ordered Mg₀.₅Zn₀.₅O in I4̄2d, tetragonal
functional: DFT-PBEsol
lowest zone-centre optic mode frequency (negative when imaginary): 148.4 cm^-1
⟨ε∞⟩: 3.764
long-wavelength index of refraction (isotropic average): 1.940

ordered W₀.₅Mo₀.₅S₂, two-dimensional structure, in-plane uniaxial ε = +1%, ⊥ shortest lattice translation
functional: GFN1-xTB (tight binding)
lowest zone-centre optic mode frequency (negative when imaginary): 115.5 cm^-1

HT-CoLiO₂, -0.5% (112̄0) biaxial strain
functional: PET-MAD-S 1.6 (machine-learned potential)
lowest zone-centre optic mode frequency (negative when imaginary): 233.2 cm^-1

half-Heusler FeTaSb in F4̄3m, cubic
functional: MACE-MPA-0+D3(BJ) (machine-learned potential)
lowest zone-centre optic mode frequency (negative when imaginary): 131.3 cm^-1

Ca₂SnZrO₆ (calcium tin zirconium oxide) in Fm3̄m, cubic, P = 10 GPa
functional: PET-MAD-S 1.6+D3(BJ) (machine-learned potential)
lowest zone-centre optic mode frequency (negative when imaginary): -265.5 cm^-1

In₂AsBi in P4̄m2, tetragonal
functional: PET-MAD-S 1.6 (machine-learned potential)
lowest zone-centre optic mode frequency (negative when imaginary): 25.86 cm^-1

WSiC₂ in P6₃mc, hexagonal
functional: DFT-PBE
lowest zone-centre optic mode frequency (negative when imaginary): 60.05 cm^-1

ZrCr₂N₃ (zirconium chromium nitride) in I4/mmm, tetragonal
functional: DFT-PBEsol
remark: not the ground state
lowest zone-centre optic mode frequency (negative when imaginary): -234.8 cm^-1